We ran r2SCAN+rVV10 on a freestanding (100)-oriented monoclinic Hf0.5Zr0.5O2 (P21/c) thin film with a thickness of 6 cation layers (Hf and Zr in alternate planes, with 1 × (O replaced by 2 F) on each face per 27 Å² cell) (remark: not checked against measurements) and found that its magnitude of the difference between its faces' vacuum levels is 0.01 eV.

When a free-standing (111) film of 5 cation layers cut from cubic (fluorite, Fm-3m) CeO2 (with 3 HF taken up on each face per 51 Å² cell) is calculated with r2SCAN+rVV10 (remark: not checked against measurements; sensitive to the arrangement of H), the magnitude of the difference between its faces' vacuum levels is 0.00 eV and the change in ionisation energy from the bare film (from the bulk band edge, mean of both faces) is 1.28 eV.